## glassy In2O3, O atom (bonded to 4 In; 2.75 Å from the defect) at interstitial H (charge -1; as H on metal; nearest metals In at 1.9 Å, In at 2.1 Å, In at 2.9 Å, In at 3.3 Å and In at 3.4 Å)
LAK on r²SCAN geometries results
remark: such values missed their lab check; a learned potential made the glass; usually not the lowest form at this charge
¹⁷O quadrupolar coupling constant C_Q: 1.92 MHz

## non-crystalline In-Zn oxide of metal composition In:Zn = 2:1, O atom (bonded to 3 In and 1 Zn; 3.97 Å from the defect) at interstitial H (charge -1; as a hydroxyl; nearest metals In at 2.4 Å, In at 2.5 Å, Zn at 2.6 Å, In at 2.7 Å and In at 2.8 Å)
LAK on r²SCAN geometries results
remark: such values missed their lab check; a learned potential made the glass; it may ionize in a larger cell; metals trap two of the electrons, and in HSE06 such forms are almost never as stable as charge +1; includes a lasting rearrangement of the glass; the sign means little, as η is near 1
¹⁷O quadrupolar coupling constant C_Q: 2.46 MHz